Simulation summary

* ZrAu2 (space group P6/mmm): r²SCAN light transmittance τv of a 10 nm layer 20 %, spectral width of the hyperbolic regime 0.00 eV, average imaginary part of the interband relative permittivity (800–2500 nm) 33
* LiRbS₃U (space group Cmcm): r²SCAN+rVV10 electron effective mass along the c axis 3.0 m_0, electron effective mass me* along the a direction 25 m_0
* Au₃Cu₂Zn₃ (space group P6̄2m): r²SCAN copper electric field gradient (Vzz) -0.81 ×10²¹ V/m², EFG asymmetry (Cu) 0.00, abs(CQ) for Cu 4.30 MHz, highest Cu NQR frequency 2.15 MHz, zinc electric field gradient (Vzz) -5.45 ×10²¹ V/m², EFG asymmetry (Zn) 0.55
* Cu₂Hf₂TiZn₅ (space group P4/mbm): r²SCAN size of the spin moment per titanium atom with spin-orbit interaction included 0.78 μ_B, total spin magnetic moment with spin-orbit coupling 1.11 μB per formula unit
* CuF₆MgNi (space group P4₂nm): r²SCAN+U formation energy per atom -2.66 eV atom⁻¹
* Br₆LiMnRb₂ (space group P3̄m1): r²SCAN+U+rVV10 nearest-neighbour bond length d(Mn–Br) 2.58 Å, nearest-neighbour bond length d(Li–Br) 2.67 Å, nearest-neighbour bond length d(Rb–Br) 3.64 Å
* AuCuGa (space group I4mm): r²SCAN density of states at the Fermi level with spin-orbit coupling 0.26 per eV per atom
* Ag3F8 (space group P21/c): HSE06 size of the largest magnetic moment inside any silver atomic sphere 0.63 μ_B
* AlCaGa₂ (space group Cmcm): r²SCAN real part of the dielectric function at 633 nm 0.59, optical dielectric constant (imaginary part, 633 nm) 25
* ErRbS₃Zn (space group Cmcm): HSE06 (remark: 4f levels left out) calculated band-gap energy 3.65 eV
* Cr₅Pt₃ (space group Cmmm): r²SCAN interband part of Im ε(ω) at a photon energy of 0.5 eV 42, interband part of Im ε(ω) at a photon energy of 0.75 eV 42, interband part of Im ε(ω) at a photon energy of 1 eV 41, interband part of Im ε(ω) at a photon energy of 1.25 eV 34, interband part of Im ε(ω) at a photon energy of 1.5 eV 27, interband part of Im ε(ω) at a photon energy of 2 eV 22
* CMgRuSc₂ (space group P4/mmm): r²SCAN interband part of Im ε(ω) at a photon energy of 3 eV 12, interband part of Im ε(ω) at a photon energy of 5 eV 7.9